First-principles data

| crystal | symmetry | method | remark | energy of formation [eV/atom] |
|---|---|---|---|---|
| orthorhombic Au6CdPb | Pmm2 | HSE06 | - | -0.05 |
| rhombohedral Hf2Mn3Ga | R-3m | PBEsol | - | -0.34 |
| monoclinic YNi7Al4 | Pm | r2SCAN+rVV10 | - | -0.44 |
| hexagonal WTi2Se6 | P-6m2 | SevenNet-l3i5 (machine-learned potential) | doubtful: it includes the strain energy of another functional's geometry | -0.88 |
| hexagonal SrTl2P2 | P6_3/mmc | LAK | - | -0.38 |
| Y3Lu3Zn2N2 | R-3m | HSE06 | - | -0.89 |
| tetragonal CoCu3Ni4 | P4/mmm | SCAN+rVV10 | doubtful: it includes the strain energy of another functional's geometry | 0.05 |
| rhombohedral CaBi2SiO6 | R3 | SevenNet-l3i5 (machine-learned potential) | - | -1.97 |